Computed values

Q: What does rigid-ion Morse (force field) give for ZrTi3O8 (Cmmm) (+1.5% shear strain between [100] and [010]) (remark: without LO-TO splitting)?
A: The highest-frequency Γ mode without LO–TO splitting is 918 1/cm.

Task: estimate the SevenNet-l3i5 (machine-learned potential) result for In3O6Ti (R3, #146) (remark: without LO-TO splitting).
Answer: highest-frequency Γ mode without LO–TO splitting 470 1/cm

Task: estimate the GGA-PBEsol result for SSeSn2 (Pmm2, #25) (uniaxial strain ∥ [010]: -1.5%) (remark: without LO-TO splitting).
Answer: highest-frequency Γ mode without LO–TO splitting 107 1/cm

Q: What does GGA-PBE give for CdPbSe2 (R3m, #160) (remark: without LO-TO splitting)?
A: The highest-frequency Γ mode without LO–TO splitting is 167 1/cm.

Task: estimate the LDA result for tetragonal tungsten(VI) oxide (P4/nmm, #129) (remark: without LO-TO splitting).
Answer: highest-frequency Γ mode without LO–TO splitting 1070 1/cm

Task: estimate the GGA-PBEsol result for GaN2Sc (P3m1, #156) (ε_biax = +4.5% in the (11-20) plane) (remark: without LO-TO splitting).
Answer: highest-frequency Γ mode without LO–TO splitting 583 1/cm

Task: estimate the SevenNet-0 (machine-learned potential) result for In3As2Sb (Cm) (remark: without LO-TO splitting).
Answer: highest-frequency Γ mode without LO–TO splitting 196 1/cm

Q: What does GGA-PBE give for AlFe2Mo (Fm-3m, #225) (remark: not the ground state; without LO-TO splitting)?
A: The highest-frequency Γ mode without LO–TO splitting is 342 1/cm.

Task: estimate the SevenNet-l3i5 (machine-learned potential) result for NaAs (P4/mmm) (remark: without LO-TO splitting).
Answer: highest-frequency Γ mode without LO–TO splitting 197 1/cm

Task: estimate the PET-OMat-S (machine-learned potential) result for Al2PSb (R3m, #160) (remark: without LO-TO splitting).
Answer: highest-frequency Γ mode without LO–TO splitting 405 1/cm

Q: What does PET-OMat-S (machine-learned potential) give for CrO6Te (P4/mbm, #127) (remark: without LO-TO splitting)?
A: The highest-frequency Γ mode without LO–TO splitting is 809 1/cm.

Q: What does GGA-PBE give for Co2RuSi (Fm-3m) (remark: doubtful; without LO-TO splitting)?
A: The highest-frequency Γ mode without LO–TO splitting is 271 1/cm.